According to r²SCAN+rVV10, an I atom (bonded to Hf; one of 4 alike) of intact adsorbed HfI4 on dried non-crystalline SiO₂ with strained, surface-exposed Si and free OH at an areal density of 1.4 nm⁻² (at a coverage of 0.69/nm²) (remark: one small patch, and a learned potential made the glass; the surface is metastable, as it has a lower form; at best metastable, as a reacted form is lower) has a bond length I-Hf of 2.71 Å and a height above the adsorbate-free surface's top heavy atom of -1.3 Å.